{"compound": "amorphous In-Ga-Zn oxide (In:Ga:Zn = 5:1:6)", "system": "O atom (bonded to 2 In and 2 Zn at 2.03 to 2.44 Å), defect-free, quenched sample 7", "method": "LAK on r²SCAN geometries", "remark": "such values missed their lab check; a learned potential made the glass", "C_Q (e²qQ/h) of ¹⁷O [MHz]": -2.30}
{"compound": "non-crystalline In–Ga–Zn oxide with [In]:[Ga]:[Zn] = 2:1:3", "system": "O atom (bonded to 3 In and 1 Zn; 3.32 Å from the defect) at an O vacancy (charge 0; the missing O was bonded to 2 In and 1 Zn; nearest metals In at 1.7 Å, In at 2.2 Å, Zn at 2.4 Å, In at 3.0 Å and In at 3.1 Å)", "method": "HSE06 on r²SCAN geometries", "remark": "such values missed their lab check; a learned potential made the glass", "C_Q (e²qQ/h) of ¹⁷O [MHz]": -3.30}
{"compound": "non-crystalline In–Ga–Zn oxide with [In]:[Ga]:[Zn] = 4:1:1", "system": "O atom (bonded to 2 In and 2 Ga; 3.54 Å from the defect) at an O vacancy holding one H (charge -1; as H on metal; the missing O was bonded to 4 In; nearest metals In at 1.8 Å, In at 2.1 Å, In at 2.5 Å, In at 2.5 Å and Ga at 3.4 Å)", "method": "r²SCAN", "remark": "such values missed their lab check; a learned potential made the glass; it may ionize in a larger cell; metals trap two of the electrons, and in HSE06 such forms are almost never as stable as charge +1", "C_Q (e²qQ/h) of ¹⁷O [MHz]": 4.67, "electric-field-gradient (EFG) asymmetry η": 0.37}
{"compound": "a-GaZnO (Ga:Zn = 1:2)", "system": "O atom (bonded to 4 Zn at 1.96 to 2.00 Å), sample 4, generated by quenching, no defect introduced", "method": "LAK on r²SCAN geometries", "remark": "such values missed their lab check; a learned potential made the glass", "C_Q (e²qQ/h) of ¹⁷O [MHz]": 2.14}
{"compound": "non-crystalline In–Ga–Zn oxide with [In]:[Ga]:[Zn] = 1:2:1", "system": "O atom (bonded to 3 Ga; 3.26 Å from the defect) at an O vacancy holding two H (charge +2; as one H on metal and a hydroxyl; the missing O was bonded to 2 Ga and 1 Zn; nearest metals Ga at 1.7 Å, Zn at 2.1 Å, Ga at 2.9 Å, Ga at 3.1 Å and Zn at 3.3 Å)", "method": "HSE06 on r²SCAN geometries", "remark": "such values missed their lab check; a learned potential made the glass; includes a lasting rearrangement of the glass", "C_Q (e²qQ/h) of ¹⁷O [MHz]": 4.24}
{"compound": "non-crystalline In–Ga–Zn oxide with [In]:[Ga]:[Zn] = 1:1:4", "system": "O atom (bonded to 1 In and 3 Zn; 3.42 Å from the defect) at interstitial H (charge -1; as a hydroxyl; nearest metals Zn at 2.5 Å, Zn at 2.5 Å, Zn at 2.5 Å, Zn at 2.8 Å and Ga at 3.2 Å)", "method": "r²SCAN", "remark": "such values missed their lab check; a learned potential made the glass; it may ionize in a larger cell; metals trap two of the electrons, and in HSE06 such forms are almost never as stable as charge +1", "C_Q (e²qQ/h) of ¹⁷O [MHz]": -2.03, "electric-field-gradient (EFG) asymmetry η": 0.72}
{"compound": "amorphous In-Ga-Zn oxide (In:Ga:Zn = 3:2:1)", "system": "O atom (bonded to 3 In; 3.48 Å from the defect) at an O vacancy with one H 2.4 Å away (charge -1; as H on metal; the missing O was bonded to 1 In, 1 Ga and 2 Zn; the metals nearest to the vacant site are In at 1.7 Å, In at 1.9 Å, Ga at 2.5 Å, In at 2.5 Å and In at 3.4 Å)", "method": "r²SCAN", "remark": "such values missed their lab check; a learned potential made the glass; it may ionize in a larger cell; metals trap two of the electrons, and in HSE06 such forms are almost never as stable as charge +1", "C_Q (e²qQ/h) of ¹⁷O [MHz]": 3.93, "electric-field-gradient (EFG) asymmetry η": 0.49}
{"compound": "a-InGaO (In:Ga = 1:5)", "system": "O atom (bonded to 1 In and 2 Ga; 3.99 Å from the defect) at interstitial H (charge -1; as H on metal; nearest metals Ga at 1.5 Å, Ga at 2.6 Å, Ga at 2.7 Å, In at 2.8 Å and Ga at 3.1 Å)", "method": "HSE06 on r²SCAN geometries", "remark": "such values missed their lab check; a learned potential made the glass; usually not the lowest form at this charge; includes a lasting rearrangement of the glass; the sign means little, as η is near 1", "C_Q (e²qQ/h) of ¹⁷O [MHz]": 3.06}
{"compound": "a-InGaO (In:Ga = 2:1)", "system": "O atom (bonded to 2 In and 1 Ga; 3.68 Å from the defect) at an O vacancy holding two H (charge +2; as one H on metal and a hydroxyl; the missing O was bonded to 2 In and 1 Ga; nearest metals Ga at 1.9 Å, In at 2.2 Å, In at 2.2 Å, In at 3.4 Å and In at 3.7 Å)", "method": "HSE06 on r²SCAN geometries", "remark": "such values missed their lab check; a learned potential made the glass", "C_Q (e²qQ/h) of ¹⁷O [MHz]": 6.06}
{"compound": "amorphous In-Ga oxide (In:Ga = 1:1)", "system": "O atom (bonded to 1 In and 2 Ga; 3.30 Å from the defect) at an O vacancy with one H 2.5 Å away (charge -1; as H on metal; the missing O was bonded to 3 In; the metals nearest to the vacant site are In at 1.6 Å, In at 1.9 Å, In at 2.2 Å, Ga at 3.2 Å and In at 3.5 Å)", "method": "HSE06 on r²SCAN geometries", "remark": "such values missed their lab check; a learned potential made the glass; metals trap two of the electrons, and in HSE06 such forms are almost never as stable as charge +1", "C_Q (e²qQ/h) of ¹⁷O [MHz]": 6.38}
{"compound": "a-GaZnO (Ga:Zn = 1:5)", "system": "O atom (bonded to 4 Zn; 2.71 Å from the defect) at an O vacancy with one H 2.4 Å away (charge -1; as H on metal; the missing O was bonded to 4 Zn; the metals nearest to the vacant site are Zn at 1.6 Å, Zn at 1.6 Å, Zn at 1.8 Å, Zn at 2.3 Å and Zn at 3.2 Å)", "method": "HSE06 on r²SCAN geometries", "remark": "such values missed their lab check; a learned potential made the glass; the structure isn't a minimum in HSE06; it may ionize in a larger cell; metals trap two of the electrons, and in HSE06 such forms are almost never as stable as charge +1", "C_Q (e²qQ/h) of ¹⁷O [MHz]": 3.48}
{"compound": "a-InZnO (In:Zn = 5:1)", "system": "O atom (bonded to 3 In and 1 Zn; 3.85 Å from the defect) at interstitial H (charge -1; as a hydroxyl; nearest metals In at 2.6 Å, In at 2.7 Å, In at 2.7 Å, In at 3.0 Å and In at 3.1 Å)", "method": "LAK on r²SCAN geometries", "remark": "such values missed their lab check; a learned potential made the glass; it may ionize in a larger cell; metals trap two of the electrons, and in HSE06 such forms are almost never as stable as charge +1; includes a lasting rearrangement of the glass", "C_Q (e²qQ/h) of ¹⁷O [MHz]": -2.93}